hcp copper, +3% uniaxial strain along [11-20] by PBE -> unit-cell edge length c 4.175 angstrom, mass per unit volume 8.705 g cm⁻³, average nearest-neighbour interatomic distance 2.562 angstrom, minimum distance from Cu to its nearest neighbors 2.562 angstrom, longest Cu bond length in the first coordination shell 2.648 angstrom, mean lateral strain ε_lat -0.995 %; vs experiment: unstrained Cu (Fm-3m): density 8.92 g/cm³ (annealed)
Rh2O3 (space group R-3c), -1.5% biaxial strain in the (10-10) plane by PBE -> unit-cell edge length c 13.83 angstrom, mass per unit volume 7.852 g cm⁻³, average nearest-neighbour interatomic distance 2.036 angstrom, minimum distance from O to its nearest neighbors 2.033 angstrom, longest O bond length in the first coordination shell 2.086 angstrom, perpendicular strain ε⊥ along the (101̄0) normal 1.573 %; vs experiment: unstrained Rh2O3 (D5_1 type (corundum), R-3c): a = 5.11, c = 13.83 Å; unstrained Rh2O3 (rhombohedral, R-3c): density 8.2 g/cm³
wurtzite copper(I) chloride (space group #186), -1% uniaxial strain along [11-20] by PBE -> unit-cell edge length c 6.340 angstrom, mass per unit volume 4.124 g cm⁻³, average nearest-neighbour interatomic distance 2.329 angstrom, minimum distance from Cu to its nearest neighbors 2.329 angstrom, longest Cu bond length in the first coordination shell 2.358 angstrom, mean lateral strain ε_lat 0.387 %; vs experiment: unstrained CuCl (wurtzite, P63mc): a = 3.91, c = 6.42 Å (298 K); unstrained CuCl (zincblende, F-43m): density 4.136 g/cm³
Au₅Sb (space group #155), -0.8% biaxial strain in the (0001) plane by PBEsol (remark: doubtful) -> unit-cell edge length c 14.18 angstrom, perpendicular strain ε⊥ along the (0001) normal 1.161 %
NbO₄V (space group #119), -0.5% biaxial strain in the (100) plane by PBEsol -> unit-cell edge length c 9.587 angstrom, mass per unit volume 4.838 g cm⁻³, average nearest-neighbour interatomic distance 1.965 angstrom, minimum distance from O to its nearest neighbors 1.959 angstrom, longest O bond length in the first coordination shell 2.021 angstrom, perpendicular strain ε⊥ along the (100) normal 0.479 %
hexagonal close-packed ruthenium, -0.75% biaxial strain in the (10-10) plane by r2SCAN -> unit-cell edge length c 4.232 angstrom, mass per unit volume 12.52 g cm⁻³, average nearest-neighbour interatomic distance 2.628 angstrom, minimum distance from Ru to its nearest neighbors 2.628 angstrom, longest Ru bond length in the first coordination shell 2.713 angstrom, perpendicular strain ε⊥ along the (101̄0) normal 0.466 %; vs experiment: unstrained Ru (P63/mmc): a = 2.706, c = 4.281 Å (single crystal, 293 K, X-ray diffraction), density 12370 kg/m³ (293 K)
C₂NbTa (space group #174), -3% biaxial strain in the (10-10) plane by PBEsol -> unit-cell edge length c 5.826 angstrom, mass per unit volume 10.53 g cm⁻³, average nearest-neighbour interatomic distance 2.133 angstrom, minimum distance from Nb to its nearest neighbors 2.164 angstrom, longest Nb bond length in the first coordination shell 2.197 angstrom, perpendicular strain ε⊥ along the (101̄0) normal 4.583 %
MoS₄W (space group #187), +1.2% uniaxial strain along [11-20] by PBE+D3(BJ) -> unit-cell edge length c 12.08 angstrom, mass per unit volume 6.462 g cm⁻³, average nearest-neighbour interatomic distance 2.400 angstrom, minimum distance from S to its nearest neighbors 2.396 angstrom, longest S bond length in the first coordination shell 2.413 angstrom, mean lateral strain ε_lat -0.212 %
BCIr (space group #186) by PBE (remark: doubtful) -> unit-cell edge length c 12.22 angstrom
α-alane (aluminum hydride), -0.75% biaxial strain in the (10-10) plane by PBEsol -> unit-cell edge length c 11.68 angstrom, mass per unit volume 1.583 g cm⁻³, average nearest-neighbour interatomic distance 1.720 angstrom, minimum distance from Al to its nearest neighbors 1.719 angstrom, longest Al bond length in the first coordination shell 1.723 angstrom, perpendicular strain ε⊥ along the (101̄0) normal 0.153 %; vs experiment: unstrained AlH3 (R-3c): density 1.48 g/cm³; unstrained AlH3 (hexagonal, R-3c): c = 11.81 Å
NiAgIn2 (space group P2/m) by PBEsol (remark: doubtful) -> unit-cell edge length c 9.281 angstrom
MoRu₃ (space group #187), +1.5% uniaxial strain along [11-20] by PBE -> unit-cell edge length c 8.710 angstrom, mass per unit volume 11.57 g cm⁻³, average nearest-neighbour interatomic distance 2.676 angstrom, minimum distance from Mo to its nearest neighbors 2.732 angstrom, longest Mo bond length in the first coordination shell 2.784 angstrom, mean lateral strain ε_lat -0.422 %
AgC₆ (space group #191) by PBEsol (remark: doubtful) -> unit-cell edge length c 6.042 angstrom
AlInSeTe (space group #156) by rev-vdW-DF2 (remark: doubtful) -> unit-cell edge length c 17.12 angstrom
Sr2In2AlPb (space group P3m1), +2.4% uniaxial strain along [1-100] by PBE (remark: doubtful) -> unit-cell edge length c 8.414 angstrom
Se₅Te₃W₄ (space group #156), -0.75% uniaxial strain along [1-100] by PBE+D3(BJ) -> unit-cell edge length c 26.33 angstrom, mass per unit volume 9.820 g cm⁻³, average nearest-neighbour interatomic distance 2.582 angstrom, minimum distance from W to its nearest neighbors 2.537 angstrom, longest W bond length in the first coordination shell 2.713 angstrom, mean lateral strain ε_lat 0.124 %